First-principles data

crystal  space group  case  theory  result
rock-salt LaAs  No. 225  biaxial ε∥ = -2%, (001) plane  PBEsol  strain energy per atom 14.52 meV per atom; direction-averaged in-plane stress σip (positive for tension) -4.205 GPa
HgZnAsI  No. 156  -  PBE+D3(BJ)  V/N 29.3 Å^3/atom